Simulation summary

Task: estimate the RPBE ΔSCF on r²SCAN+rVV10 geometries result for a surface Ir atom (bonded to 9 Ir, and to Cl of the adsorbate; 1.2 Å below the adsorbate-free surface's top heavy atom; one of 3 alike) beside reacted SiCl4 (split into Cl3Si (on Ir and O) and Cl (on Ir)) on O-covered Ir(111) (0.25 ML, fcc sites, 2×2) (coverage 0.98 per nm²) (remark: its lab check passed, but had no case like this; other products may be lower).
Answer: Ir 4f7/2 XPS peak position on a Fermi-referenced binding-energy scale calibrated with one measured line 60.40 eV and Ir 4f7/2 relative binding energy (substrate line set to zero) -0.41 eV